Calculations on the (001) facet of strontium iodide (SrI2) (space group Pnma) (8.5 Å thick layer) with PET-MAD-S 1.6+D3(BJ) (machine-learned potential) yield a specific surface energy of 0.48 J/m^2.
Calculations on the (101) facet of SrCo2Ge2 (space group I4/mmm) (3.7 Å thick layer) with PBEsol yield an average nearest-neighbor distance ⟨dNN⟩ of 2.418 Å, a film thickness measured between the outermost atomic centers of 3.333 Å and a shortest interatomic distance of 2.258 Å.
Calculations on a (110) thin film of niobium (Nb) (roughly 9 angstroms thick) with LDA yield a computed band gap of 0.00 eV.
With r²SCAN+rVV10, we obtain for VPBr (space group P63mc) (remark: doubtful) an electronic density of states near the Fermi level (within about 0.4 eV) of 0.481 states/eV per atom and a DOS spin polarization near EF of -16.49 %.